DFT results

a mean-field microkinetic model on RPBE//rev-vdW-DF2 (worse than guessing on published processes) gives thermal ALD of Ru on Ru(0001) from [RuCl2(CO)3]2, then chd (doses: 10 Pa for 2 s then 100 Pa for 10 s, with 5 s purges, chd: 1,3-cyclohexadiene) (remark: this model missed its lab check; the model has no sink for the precursor's carbon, so any that stays limits growth; no growth of Ru; that may be false, as this functional puts deposition too far uphill) a net Ru growth per cycle (100 °C) of 0.00 atoms/nm², a net Ru growth per cycle (200 °C) of 0.00 atoms/nm² and a net Ru growth per cycle (300 °C) of 0.041 atoms/nm².